- Ca2Mn9O13 (space group #2): r2SCAN+U formation enthalpy -2.2 eV per atom
- W3Mo (space group R-3m): DFT (r2SCAN) formation enthalpy 0.0 eV per atom
- RbIn2Sn2Cl7 (space group #44): r2SCAN+rVV10 formation enthalpy -1.3 eV per atom
- Ca6P2NCl3 (space group #12): DFT (r2SCAN) formation enthalpy -1.9 eV per atom